With DFT (r2SCAN), we obtain for FeGeTb (space group P4/nmm) a shear modulus of 57 GPa and a Young's modulus of 143 GPa.

Calculations on inverse spinel Ga$_{2}$MgO$_{4}$ (space group P4$_{1}$22) with DFT (r2SCAN) yield a shear modulus of 101 GPa and a Young's modulus of 259 GPa.

Calculations on Mg2SnSiN4 (space group I-42m) with DFT (r2SCAN) yield a shear modulus of 87 GPa and a Young's modulus of 221 GPa.

Calculations on O$_{6}$SrW$_{2}$ (space group C2/m) with r2SCAN+U yield a shear modulus of 40 GPa and a Young's modulus of 105 GPa.